Simulation summary

Within DFT (r2SCAN), the (11-20) surface of Ti2IrGa3 (space group P63/mmc) is found to have a surface energy γ of 1.48 J m-2.
Within DFT (r2SCAN), a (201)-oriented surface of calcium nickel copper carbide Ca4Ni2CuC5 (space group C2/m) (NM calculation) is found to have a surface energy γ of 1.04 J m-2.
Within r2SCAN+rVV10, an YRu2CP(110) slab (space group Cmcm) is found to have a surface energy γ of 2.31 J m-2.
Within r2SCAN+rVV10, an intermetallic Sc6Rh7Al16(110) slab (space group Fm-3m) is found to have a surface energy γ of 1.87 J m-2.
The (210) surface of Rh2As (space group Pnma) was studied in DFT (r2SCAN), where its surface energy γ equals 1.42 J m-2.
Within r2SCAN+rVV10, an arsenopyrite-type FeAsTe(100) slab (NM calculation) is found to have a surface energy γ of 1.07 J m-2.
Within r2SCAN+rVV10, a Ce2SbTe(210) slab (space group P4/mmm) is found to have a surface energy γ of 0.88 J m-2.
Within DFT (r2SCAN), a (01-12)-oriented surface of magnesium ruthenium oxide Mg3RuO6 (space group R-3) is found to have a surface energy γ of 1.15 J m-2.
an intermetallic ScAgIn(21-30) slab (space group P-62m) was studied in DFT (r2SCAN), where its surface energy γ equals 1.18 J m-2.
A (001)-oriented surface of nickel gallium aluminum oxide NiGaAlO4 (space group Imma) was studied in DFT (r2SCAN), where its surface energy γ equals 1.79 J m-2.
Within r2SCAN+rVV10, a tetragonal SrHfO3(100) slab is found to have a surface energy γ of 1.58 J m-2.
Within DFT (r2SCAN), a (023)-oriented surface of molybdenum technetium boride MoTc2B (space group Cmcm) is found to have a surface energy γ of 3.27 J m-2.
A (20-23)-oriented surface of manganese aluminum silicide MnAl2Si (space group P63/mmc) was studied in DFT (r2SCAN), where its surface energy γ equals 1.56 J m-2.
Within DFT (r2SCAN), a (101)-oriented surface of Bi2O2(SO3) (space group P1) (remark: may be polar) is found to have a surface energy γ of 0.57 J m-2.
A (101)-oriented surface of titanium platinum carbide Ti3PtC (space group Imma) was studied in DFT (r2SCAN), where its surface energy γ equals 2.42 J m-2.
a full-Heusler Co2FeSn(331) slab was studied in DFT (r2SCAN), where its surface energy γ equals 1.90 J m-2.